Computed values

formula  space group  system  theory  remark  result
BaAlCuAs₂  I4̄m2, tetragonal  -  WC  -  DOS near EF (about ±0.2 eV) 0.123 states/eV per atom
Hf₄CN₃  Cmmm, orthorhombic  lattice parameters set to Ti₄CN₃ values  r2SCAN  -  DOS near EF (about ±0.2 eV) 0.202 states/eV per atom
Mg₃PtZn₂  P4/mmm, tetragonal  lattice parameters set to Mg₃PtAu₂ values  r2SCAN  -  DOS near EF (about ±0.2 eV) 0.266 states/eV per atom; Drude plasma energy ħω_p averaged over directions 7.379 eV; unscreened plasma energy in the basal plane 7.415 eV; free-carrier plasma energy in the c direction 7.306 eV; (ρλ)_avg over directions 10.54 10⁻¹⁶ Ω m²; basal-plane ρλ 10.38 10⁻¹⁶ Ω m²
TiPtHg  P4/nmm, tetragonal  -  vdW-DF2  doubtful: it relaxed to a cell whose proportions differ from the given one's by over 8%  DOS near EF (about ±0.2 eV) 0.834 states/eV per atom
ordered Mg₀.₄Cd₀.₆Te  R3̄m, rhombohedral  -  LDA  -  DOS near EF (about ±0.2 eV) 0.340 states/eV per atom
Nb₅Pd  Cmmm, orthorhombic  biaxially strained by +1% in the (010) plane  optPBE-vdW  -  DOS near EF (about ±0.2 eV) 0.906 states/eV per atom; energy relative to the unstrained structure 2.236 meV per atom; ⟨σ∥⟩ (tension positive) 2.414 GPa
TaNb₂N₃  P4/mmm, tetragonal  -  WC  -  DOS near EF (about ±0.2 eV) 0.779 states/eV per atom
ZrNi2Si2  I4/mmm  -1.5% biaxial strain in the (110) plane  optB86b-vdW  -  DOS near EF (about ±0.2 eV) 0.562 states/eV per atom; energy relative to the unstrained structure 6.336 meV per atom; ⟨σ∥⟩ (tension positive) -4.926 GPa